Task: estimate the DD-RSH-CAM result for a N self-interstitial in tetragonal Na$_{2}$Li(NH$_{2}$)$_{3}$ (P4$_{2}$/m, #84).
Answer: transition level above valence band (+1/0) 2.69 eV, transition level below conduction band (+1/0) 3.50 eV, transition level above valence band (0/-1) 5.21 eV and transition level below conduction band (0/-1) 0.99 eV

Q: What does r²SCAN with HSE06 band edges give for Mg on the Na site in rhombohedral NaLuS$_{2}$ (R$\bar{3}$m, #166) (remark: further charges may be stable)?
A: The transition level above valence band (+1/0) is 3.23 eV and the transition level below conduction band (+1/0) is 0.05 eV.

Q: What does r2SCAN give for the (10$\bar{1}$0) face of hexagonal SmAuSn (P6$_{3}$mc, #186) (top layer half a layer of Sm, then AuSn)?
A: The outer atoms move out from slab middle (Sm) is -0.49 Å.

Task: estimate the HSE06 result for the (111) surface of thortveitite (Sc2Si2O7) (C2/m) (ending in O over ScO, from the bulk band edges).
Answer: ionization energy 8.0 eV

Task: estimate the r²SCAN with HSE06 band edges result for a Sc-on-W antisite defect in orthorhombic Sc$_{2}$W$_{3}$O$_{12}$ (on the 8d position, fractional coordinates 0.14, 0.4, 0.38) (remark: further charges may be stable).
Answer: transition level above valence band (-1/-3) 3.23 eV and transition level below conduction band (-1/-3) 2.52 eV

Q: What does r2SCAN give for the (100) surface of β-MgPd3 (Pm-3m) (ending in MgPd over 2 Pd and, on the other side, ending in 2 Pd over MgPd)?
A: The mean surface energy is 1.57 J/m² and the mean tensile surface stress averaged over directions is 2.0 N/m.

Q: What does r2SCAN give for a neutral La monovacancy in trigonal La$_{6}$MnGe$_{2}$S$_{14}$ (P3, #143) (3d site (0.36, 0.23, 0.51), under La-rich conditions)?
A: The formation energy is 8.0 eV.

Q: What does HSE06 on a learned potential's paths give for Zn hopping between interstitial positions in ilmenite-type ZnTiO$_{3}$ (R$\bar{3}$, #148) (ion charge: 2, path: the easiest)?
A: The migration barrier is 1.25 eV.